(cyclopentadienyl)tris(dimethylamido)hafnium adsorbed on Cl-terminated α-cristobalite SiO₂(101) (4.9 Cl/nm²) (1.63 nm² cell) was studied in rev-vdW-DF2//r2SCAN+rVV10 (remark: not checked against measurements), where its energy of molecular adsorption, with negative values meaning bound equals -0.55 eV.
Tricarbonyl(trimethylenemethane)ruthenium adsorbed on a full inhibitor layer of p-toluidine (bound by toluidine → C7H8N* + ½ H2; 5.6 per nm²) on clean TiN(100) (1.78 nm² cell) was studied in r2SCAN+rVV10 (remark: not checked against measurements; its electronic state is in doubt), where its energy of molecular adsorption, with negative values meaning bound equals -0.38 eV.
Dimethylbis(methylcyclopentadienyl)hafnium adsorbed on a full inhibitor layer of acetylacetone (enol) (bound by Hacac → C5H7O2* + ½ H2; 2.7 per nm²) on bare tungsten(110) (1.48 nm² cell) was studied in r2SCAN+rVV10 (remark: not checked against measurements), where its energy of molecular adsorption, with negative values meaning bound equals -0.70 eV.
GeCl4 adsorbed on amorphous HfO₂ with 6.7 OH/nm² (1.19 nm² cell) was studied in optB88-vdW//r2SCAN+rVV10 (remark: not checked against measurements; one patch of a glass that a learned potential made), where its energy of molecular adsorption, with negative values meaning bound equals -1.19 eV.
Within r2SCAN+rVV10, tetrakis(dimethylamido)hafnium adsorbed on a full inhibitor layer of phenol (bound by phenol → C6H5O* + ½ H2; 2.5 per nm²) on bare ruthenium(0001) (1.57 nm² cell) (remark: not checked against measurements) is found to have an energy of molecular adsorption, with negative values meaning bound of -0.93 eV.
Within RPBE//r2SCAN+rVV10, dicarbonyl(cyclopentadienyl)cobalt adsorbed on bare copper(111) (0.88 nm² cell) (remark: not checked against measurements; a structure isn't fully relaxed) is found to have an energy of molecular adsorption, with negative values meaning bound of 0.67 eV.
Tetrakis(dimethylamido)hafnium adsorbed on bare rhodium(111) (0.99 nm² cell) was studied in optB88-vdW//r2SCAN+rVV10 (remark: not checked against measurements; crowded by its periodic images; its electronic state is in doubt; r2SCAN+rVV10's magnetism here may be an artefact), where its energy of molecular adsorption, with negative values meaning bound equals -3.33 eV.